Calculated properties

| Compound | Space group | System | Theory | Remark | Result |
|---|---|---|---|---|---|
| amorphous InGaZnO4 quenched at 270 K/ps | - | In atom (neighbours O at 2.02, 2.10, 2.13, 2.14 and 2.40 Å; nearest metal Zn at 2.90 Å; 2.48 Å from the defect) at an O vacancy (charge +1; the missing O was bonded to 2 In and 1 Zn; nearest metals Zn at 1.9 Å, In at 2.2 Å, In at 2.5 Å, Zn at 2.8 Å and Zn at 3.1 Å) | HSE06 on r²SCAN geometries | a learned potential made the glass; this form is never the stable one in HSE06 | s-orbital spin population in the atom's PAW sphere 0.002 electrons; p-electron spin moment of the atom within its PAW sphere 0.000 electrons; n_d↑ − n_d↓ in the atom's PAW sphere 0.000 electrons |
| the reaction CH3C(CH2)CH3* → CH3C(CH)CH3* + H* on Rh(111) | - | - | harmonic transition-state theory on r²SCAN+rVV10//rev-vdW-DF2 | the same calculation in rev-vdW-DF2 missed its lab check on barriers; the slab's lower magnetic state isn't used | log10 of the forward rate constant in s⁻¹ at 200 °C 9.9; log10 of the forward rate constant in s⁻¹ at 300 °C 10.5; log10 of the forward rate constant in s⁻¹ at 400 °C 10.8; log10 of the reverse rate constant in s⁻¹ at 300 °C, per site at unit coverages 7.7; log₁₀ of the surface reaction probability per collision from the gas phase at 300 °C 0.0 |
| amorphous indium gallium oxide with an atomic In:Ga ratio of 1:1 | - | In atom (bonded to 6 O at 2.11 to 2.24 Å), melt-quench model no. 2, without defects | r²SCAN | such values missed their lab check, which had only other elements; a learned potential made the glass | ¹¹⁵In nuclear quadrupole coupling constant (C_Q) -106 MHz; quadrupole asymmetry parameter η 0.22 |
| H_i defect in amorphous In-Ga-Zn oxide, cation ratio In:Ga:Zn = 3:2:1 | - | mean value over the sites | HISS | a learned potential made the glass; not checked against measurements | level depth E_C − ε(+1/-1) with charge -1 limited to the hydride form -0.66 eV |
| TiN (100), bare | - | reaction MoCl5 → MoCl4* + Cl* at a full inhibitor layer of butyltrihydroxysilane (bound by Si(nBu)(OH)3 → SiC4H11O3* + ½ H2; 5.6 per nm²), less one molecule per cell,, in-plane cell area 1.78 nm², pressure of the gas 10 Pa | transition-state theory on optB88-vdW//r²SCAN+rVV10 | not checked against measurements; a product has no bond to the surface, and might desorb; an unconfirmed saddle; the adsorbed precursor is ionized, so this holds only at about one per cell; the product can fall back, so it assumes a further step that takes 1 s; with estimated vibrations | base-10 logarithm of the per-site net rate in s⁻¹ at 250 °C, assuming no competing reactions 3.7; base-10 logarithm of the per-site net rate in s⁻¹ at 400 °C, assuming no competing reactions 0.2; base-10 logarithm of the per-site net rate in s⁻¹ at 550 °C, assuming no competing reactions -2.5 |
| hydrogen-covered silicon (001)-2×1 surface containing rebonded SB steps | - | reaction Si3H8(g) + H* → SiH3* + Si2H6(g) (exchange with a surface group; the molecule's Si atom gives one of its own H atoms to the leaving group, and takes the surface's) at a surface Si atom that is rebonded to a step, periodic surface cell, 4.73 nm² | ωB97M-V//r²SCAN+rVV10 | not checked against measurements | adsorption energy before reaction, E(adsorbed) − E(separated) -0.62 eV; E(separated products) − E(separated reactants) -0.26 eV; reaction energy from separated reactants to adsorbed products, before desorption -0.68 eV; E_des (product) 0.42 eV |
| Pbcn Hf0.5Zr0.5O2 with Sn on 6.25% of cation sites and uncompensated O vacancies on 3.12% of O sites | - | fully relaxed Hf15Zr15Sn2O62 supercell, one special quasi-random structure | r²SCAN | not checked against measurements | energy referenced to the polar Pca21 structure 76.9 meV per formula unit |
| bare Mo(110) vs. AlN(0001) with θ(NH2) = 0.75 and θ(NH3) = 0.25 per top Al atom | - | initial uptake of dicarbonyl(methylcyclopentadienyl)(nitrosyl)molybdenum with no inhibitor, at 10 Pa precursor | transition-state theory on optB88-vdW//r²SCAN+rVV10 (no better than guessing on published processes) | r2SCAN+rVV10 missed its lab check on sticking probabilities; first steps on ideal surfaces, not a film's selectivity; this approach missed its lab check on selectivity; uptake on Mo(110) may be too high | log10 of the ratio of the uptake rate on Mo(110) to that on AlN at 150 °C 16.1; log10 of the ratio of the uptake rate on Mo(110) to that on AlN at 250 °C 14.0; log10 of the ratio of the uptake rate on Mo(110) to that on AlN at 350 °C 12.5 |
| TS2 for Ga–O cleavage in Ga(OH)2(H2O)-OGa(OH)2(H2O) (Ga2O3 cluster model) by HF + H3O⁺ in water | - | 3 further explicit waters, etchant at 1 mol/L, its parts already together, a path on which the metal first binds the new group; at this point: Ga-O breaks and H transfer | ωB97M-V/SMD//B3LYP-D4 | - | bond order (Wiberg) of the Ga–O linkage to the departing fragment 0.08; charge of the central Ga in Knizia's intrinsic atomic orbital scheme 1.38 e; intrinsic atomic orbital (IAO) charge of the departing oxygen -0.85 e |
| gaseous Zn(OEt) | - | name: ethoxozinc | CCSD(T)//ωB97X-D3(BJ) | not checked against measurements; the ion is at best metastable | adiabatic ionization energy (AIE) 8.10 eV |
| an isolated pair of neutral Na and Ni atoms | - | lowest electronic state found, relative to the separate atoms | scalar-relativistic LDA | not checked against measurements | interaction potential at an internuclear distance of 1 Å 44.58 eV; interaction potential at an internuclear distance of 1.1 Å 26.27 eV; interaction potential at an internuclear distance of 1.2 Å 15.45 eV; interaction potential at an internuclear distance of 1.3 Å 9.065 eV; interaction potential at an internuclear distance of 1.4 Å 5.253 eV; interaction potential at an internuclear distance of 1.5 Å 2.931 eV |
| elementary step CH3F* + * → CH3* + F* on Mo(110) | - | - | harmonic transition-state theory on optB88-vdW//rev-vdW-DF2 | the same calculation in rev-vdW-DF2 missed its lab check on barriers | log10 of the forward rate constant in s⁻¹ at 200 °C 7.1; log10 of the forward rate constant in s⁻¹ at 300 °C 8.1; log10 of the forward rate constant in s⁻¹ at 400 °C 8.9; log10 of the reverse rate constant in s⁻¹ at 300 °C, per site at unit coverages -10.8; log₁₀ of the surface reaction probability per collision from the gas phase at 300 °C -3.5 |
| cristobalite-like GeSe2 | I-42d | point defect Sb_Se | DD-RSH-CAM | this method missed its lab check | donor level (+1/0) above E_v 1.00 eV; donor level (+1/0) below E_c 1.87 eV; acceptor level (0/-1) above E_v 1.89 eV; acceptor level (0/-1) below E_c 0.98 eV |
| the reaction Al(CH3)3* → Al(CH3)2* + CH3* on Al/Co-terminated CoAl(110) | - | - | r²SCAN+rVV10//rev-vdW-DF2 | this method puts whole depositions too far uphill; the slab's lower magnetic state isn't used | ΔE_r (each adsorbed species calculated separately) -0.49 eV |
| 4H-SiC(0001), with one H on each top Si atom, after adsorbing 4.1 HCl per nm² | - | 0.98 nm^2 surface supercell | r²SCAN+rVV10 | a rebuilt layer, which a real surface needn't reach; on the hexagonally stacked one of this polytype's two terraces | Q_Bader (mean, before modification) of surface Si that ends up bonded to 1 added Cl 2.87 e; q_Si from Bader analysis, averaged over surface Si with 1 bonded added Cl, after modification 2.94 e; ⟨d(Si–C)⟩ of the intact back bonds before modification for surface Si bonded to 1 of the added Cl atoms 1.879 Å; mean d(Si–C) of intact back bonds, post-modification, surface Si with 1 added Cl 1.857 Å |
| gaseous WHCl5 | - | name: pentachlorohydridotungsten | binary-encounter-Bethe (BEB) theory on Hartree-Fock orbitals with an ωB97M-V threshold | not checked against measurements; Hartree-Fock's electronic state may differ from DFT's | maximum total ionisation cross section by electron impact 19.0 Å²; electron energy at which the ionization cross section peaks 73 eV |
| alpha-cristobalite SiO2 (101) surface, single silanol coverage 4.9 /nm² | - | reaction O-SiMe3* + O3 → O-SiMe2(CH2-OOOH)* (oxidant's insertion; following O-H* + SiMe3(NMe2) → O-SiMe3* + HNMe2; the grafted Si is bonded to one O of the surface), periodic surface cell, 1.63 nm² | transition-state theory on r²SCAN+rVV10 | not checked against measurements; a spin crossing wasn't calculated; one determinant describes ozone poorly | log10 of the surface reaction rate constant in s⁻¹, starting from the adsorbed state, at 300 °C 7.9; log10 of the surface reaction rate constant in s⁻¹, starting from the adsorbed state, at 400 °C 8.6 |
| gas-phase dissociative ionization e⁻ + AlMe2(GeH3) → AlMe2 + GeH3⁺ + 2 e⁻ | - | - | PBE0-D3(BJ)//ωB97X-D3(BJ) | not checked against measurements | thermodynamic threshold energy at 0 K 10.92 eV |
| gaseous Zn(OAc)⁻ | - | singlet, rearranged, anion of: (acetato)zinc | ωB97X-D3(BJ) | - | shortest Zn–O distance 2.176 Å |
| Hf | P63/mmc | H migration by the interstitial mechanism, no tunneling, in the slowest direction, nearly isotropic | r²SCAN+rVV10 + harmonic transition-state theory on rescaled r²SCAN geometries and vibrations | the same calculation in r2SCAN missed its lab check on activation energies | base-10 logarithm of the diffusivity D (m²/s) at 100 °C -13.0; base-10 logarithm of the diffusivity D (m²/s) at 400 °C -10.0; base-10 logarithm of the diffusivity D (m²/s) at 800 °C -8.6; diffusion activation energy Q (from the slope of the Arrhenius plot at 400 °C) 0.49 eV; common logarithm of the diffusion frequency factor D₀ in m²/s at 400 °C -6.3 |
| Si(GeH3)2(SiH3)-H + HF (Si-H cleavage in water, SiGe cluster model) | - | associative attack at 1 molar etchant, with 3 more water molecules included explicitly | r²SCAN-D4/SMD//B3LYP-D4 | this method missed its lab check | Gibbs free energy barrier at 25 °C (largest rise from the reactants or any preceding minimum) 80.8 kJ/mol; lg(k/s⁻¹) per bond from Eyring theory at 25 °C and c(etchant) = 1 mol/L -1.4 |
| perovskite SrTiO3:Y,Nb (1 Y_Ti + 1 Nb_Ti per 8 f.u.) | - | minimum-energy configuration among those sampled, fully optimized, P1 symmetry, a ≤ b ≤ c in pseudocubic notation | GGA-PBEsol | not checked against measurements; the cell is polar, so this may be a frozen ferroelectric's response; omits the quantum motion that keeps real SrTiO3 non-polar; includes local shifts around the defects | ionic polarization calculated from formal charges 24.9 μC/cm2 |
| Co | P63/mmc | cleavage through a sheet of P on Co sites in the (0001) plane, 4.78 P per nm² or 1 per 4 primitive cells of the plane, neutral cell, cut between atomic planes 1.98 Å apart | r²SCAN on rescaled PBEsol geometries | not checked against measurements | change in unrelaxed cleavage energy per P atom with respect to the pristine crystal -1.27 eV; critical cleavage stress σ_c for rigid separation, estimated at the PBEsol peak-stress opening 27.5 GPa; peak traction change Δσ_max/σ_max,0 relative to the pure crystal (estimated at the PBEsol peak opening) -20.9 % |
| polar Pca2₁ HfO2 containing Mg on 3.12% of cation sites together with compensating O-site vacancies on 1.56% of O sites | - | no applied stress, random alloy modelled by one Hf31MgO63 SQS, single-domain, axis convention: 1 the longest axis, 3 parallel to P on the fluorite-referenced branch | r²SCAN | not checked against measurements | piezoelectric stress constant e33 -1.15 C m⁻²; piezoelectric stress constant e31 -1.72 C m⁻²; piezoelectric stress constant e32 -1.42 C m⁻²; piezoelectric stress constant e15 -0.29 C m⁻²; piezoelectric stress constant e24 0.59 C m⁻² |
| gas-phase dissociative electron attachment e⁻ + TaCl2(OMe) → TaCl2 + OCH3⁻ | - | - | B2GP-PLYP-D3(BJ)//ωB97X-D3(BJ) | not checked against measurements; a ground state's spin is unsure | thermodynamic threshold energy at 0 K 3.68 eV |
| atomistic model 3 of SiO2 on the (001) surface of silicon | - | Si atom (bonded to 1 O at 1.61 Å, 1 S at 2.12 Å and 2 Si at 2.29 to 2.30 Å; bonded to the added S; 2.7 Å into the Si from the interface) at a regular Si-Si bond with added S (charge 0; 1.5 Å into the Si from the interface) in a stack | HSE | one small model of the interface | ground-state IAO charge of Si 0.74 e |
| bare Cu(111) | - | HfCl4 adsorbed on a full inhibitor layer of (dimethylamino)dimethyl(octyl)silane (bound by SiMe2(nOct)(NMe2) → SiC12H28N* + ½ H2; 1.3 per nm²), 1.48 nm² cell, gas at 10 Pa | transition-state theory on r²SCAN+rVV10 | not checked against measurements; with estimated vibrations | lg θ_eq for molecular adsorption at 250 °C, with no reactions considered -9.3 |
| the gas-phase dissociative electron attachment e⁻ + TeOBr2 → TeOBr⁻ + Br | - | - | ωB97M-V//ωB97X-D3(BJ) | not checked against measurements; a ground state's spin is unsure | thermodynamic threshold energy at 0 K -0.35 eV |
| pristine W(110) | - | bis(tert-butylimido)bis(dimethylamido)molybdenum adsorbed on a full inhibitor layer of butanal (bound by butanal → C4H7O* + ½ H2; 4.0 per nm²), less one molecule per cell,, simulation cell cross-section 1.48 nm² | transition-state theory on optB88-vdW//r²SCAN+rVV10 | not checked against measurements; with estimated vibrations | Arrhenius activation energy of molecular desorption at 250 °C 1.16 eV; log10 of the molecular desorption rate constant in s⁻¹ at 150 °C 5.9; log10 of the molecular desorption rate constant in s⁻¹ at 250 °C 8.5; log10 of the molecular desorption rate constant in s⁻¹ at 350 °C 10.3 |
| hydroxylated monoclinic ZrO2(-111) with 4.5 bridging OH nm⁻² | - | MoO2Cl2 adsorbed on a full inhibitor layer of butylphosphonic acid (bound by BuPO3H2 + OH* → PC4H10O3* + H2O; 4.5 per nm²), less one molecule per cell,, simulation cell cross-section 1.33 nm² | transition-state theory on r²SCAN+rVV10 | not checked against measurements; the reference layer relaxed to a lower form; with estimated vibrations | Arrhenius activation energy of molecular desorption at 400 °C 0.95 eV; log10 of the attempt frequency for molecular desorption in s⁻¹ at 400 °C 18.7; log10 of the molecular desorption rate constant in s⁻¹ at 250 °C 9.5; log10 of the molecular desorption rate constant in s⁻¹ at 400 °C 11.5; log10 of the molecular desorption rate constant in s⁻¹ at 550 °C 12.8 |
| cubic TiC | Fm-3m | point defect Pt_Ti, rich conditions defined by equilibrium with the elemental solids or by vacancy formation energies falling to zero, other intermetallic or compound phases disregarded | r²SCAN | not checked against measurements | heat of solution of bulk platinum at the Ti-rich limit 3.42 eV; heat of solution of bulk platinum at the C-rich limit 2.62 eV |
| Ga DB (As_2O back-bonded) near Al2O3/In0.5Ga0.5As(001) with cation termination | - | 0.5 Å into the In0.5Ga0.5As from interface 2, the lower cation-terminated (001) face of In0.5Ga0.5As against Al2O3, total charge 0, reaction: Ga• + H2O → Ga-OH + H | r²SCAN+rVV10 | one path at one site in one model; the released atom ends up bonded, not free; the products have a lower arrangement; not checked against measurements | reverse barrier 0.25 eV |